* TiMoTe4 (space group P-6m2, #187): r2SCAN+rVV10 lattice constant a 3.646 Å, lattice constant c 14.01 Å
* TiMo2Se6 (space group P3m1): r2SCAN+rVV10 density of states within about 0.4 eV of the Fermi level 0.186 states/eV per atom
* PtCaBa(100) surface (space group P4/nmm, #129), 9.4 Å film: PET-OMat-S (machine-learned potential) surface energy 0.29 J/m2
* PtSnO4 (space group I41md, #109), iron-for-platinum substitution, 12.5% Fe: MS-B86bl computed widest gap near the Fermi level 0.667 eV, computed gap between filled and empty levels 0.000 eV
* GaIn3N2As2 (space group Cm, #8): PET-OMAD-S+D3(BJ) (machine-learned potential) (remark: without LO-TO splitting) highest zone-center phonon frequency 548 cm-1
* Nb4Ta(001) surface (space group I4/m, #87), 9.8 Å film: HSE12s work function 3.52 eV
* Bi2Sn3PdSr3, thin film exposing the (10-10) face, about 14 Å thick (on the ordered crystal's own axes), with Ca for the outermost Sr: HSE06 computed band gap 0.00 eV
* CrLaOSe2 (space group C2/m, #12): MACE-MPA-0 (machine-learned potential) volume 19.9 Å³/atom
* Ga2GeO5 (space group Pnnm), Cr substituting for Ge, 1 in 4: r2SCAN lattice constant a 8.082 Å, lattice constant b 8.333 Å, lattice constant c 5.860 Å, mean distance from the doped site to its 4 nearest neighbours 1.790 Å, change in volume per atom 0.390 %
* Pt2B (space group P63/mmc), Cl substituting for B, 1 in 8: r2SCAN substitution energy 3.52 eV
* Ni7Fe2(0001) surface (space group P-31m, #162), 6.0 Å film: r2SCAN work function 4.82 eV
* Zn2Li2Rb2Te3S (space group C2, #5): HSE06 volume 28.5 Å³/atom